At the HISS level, C_O+H near the a-SiO₂/a-InGaZnO₄ interface (model 2) (6.6 Å into the amorphous InGaZnO4 from interface 1) (remark: one site in one model; includes a wider rearrangement of the stack; an unsure charge correction; the defect moves or rebonds away from this site; its depth differs with its charge; not checked against measurements) shows a H binding energy at fixed charge state q = +4 (free-atom reference, positive = bound) of 2.93 eV.